{"formula": "Ni-Pt-Bi compound NiPtBi3", "sg": "P2_1/m", "xc": "r2SCAN meta-GGA", "ρ_calc [g/cc]": 12.44, "average nearest-neighbor distance [Å]": 2.740, "lattice parameter a [Å]": 7.577, "unit-cell parameter b [Å]": 4.087, "unit cell dimension c [Å]": 7.634, "interaxial angle β in the conventional cell [degrees]": 96.08}
{"formula": "Sr-Ca-Cu-Al compound SrCaCu4Al6", "sg": "P6/mmm", "xc": "r2SCAN meta-GGA", "ρ_calc [g/cc]": 4.321, "average nearest-neighbor distance [Å]": 2.660, "lattice parameter a [Å]": 5.435, "unit cell dimension c [Å]": 8.168, "mean interatomic distance between strontium and its 18 nearest neighbouring atoms [Å]": 3.321, "mean interatomic distance between calcium and its 18 nearest neighbouring atoms [Å]": 3.303}
{"formula": "Y4N2Br5Cl", "sg": "Cm", "xc": "r2SCAN meta-GGA", "ρ_calc [g/cc]": 4.400, "average nearest-neighbor distance [Å]": 2.571, "lattice parameter a [Å]": 17.08, "unit-cell parameter b [Å]": 3.863, "unit cell dimension c [Å]": 10.99, "interaxial angle β in the conventional cell [degrees]": 121.5}
{"formula": "AlGaGeO5", "sg": "Cmc2_1", "xc": "r2SCAN meta-GGA", "ρ_calc [g/cc]": 5.017, "average nearest-neighbor distance [Å]": 1.850, "lattice parameter a [Å]": 3.617, "unit-cell parameter b [Å]": 9.580, "unit cell dimension c [Å]": 9.527, "mean interatomic distance between gallium and its 6 nearest neighbouring atoms [Å]": 2.006}
{"formula": "Cr-Mo-Ru compound CrMoRu6", "sg": "P-6m2", "xc": "r2SCAN meta-GGA", "ρ_calc [g/cc]": 11.57, "average nearest-neighbor distance [Å]": 2.634, "lattice parameter a [Å]": 5.415, "unit cell dimension c [Å]": 4.263, "mean interatomic distance between chromium and its 12 nearest neighbouring atoms [Å]": 2.664, "mean interatomic distance between molybdenum and its 12 nearest neighbouring atoms [Å]": 2.678}
{"formula": "Sr-Ag-Au-Ga compound SrAg2AuGa4", "sg": "I4/mmm", "xc": "DFT (PBEsol)", "ρ_calc [g/cc]": 7.929, "average nearest-neighbor distance [Å]": 2.717, "lattice parameter a [Å]": 6.160, "unit cell dimension c [Å]": 17.20, "mean interatomic distance between silver and its 5 nearest neighbouring atoms [Å]": 2.640, "mean interatomic distance between gold and its 5 nearest neighbouring atoms [Å]": 2.641}
{"formula": "sodium thallium chloride NaTlCl4", "sg": "I4_1/a", "xc": "DFT (PBEsol)", "ρ_calc [g/cc]": 3.908, "average nearest-neighbor distance [Å]": 2.530, "lattice parameter a [Å]": 6.546, "unit cell dimension c [Å]": 14.64, "mean interatomic distance between sodium and its 8 nearest neighbouring atoms [Å]": 2.986}
{"formula": "ordered Ti4Al1.5Ga1.5", "sg": "C2/m", "xc": "r2SCAN meta-GGA", "ρ_calc [g/cc]": 5.046, "average nearest-neighbor distance [Å]": 2.553, "lattice parameter a [Å]": 10.21, "unit-cell parameter b [Å]": 9.811, "unit cell dimension c [Å]": 5.102, "interaxial angle β in the conventional cell [degrees]": 120.0}